Calculated properties

- rhombohedral B6 Ca1 O18 Sn1 Sr6 (space group R-3): DFT-r2SCAN highest polar longitudinal frequency 1373 cm-1
- monoclinic F5 Ge2 O1 (space group C2/m): DFT-r2SCAN highest polar longitudinal frequency 744 cm-1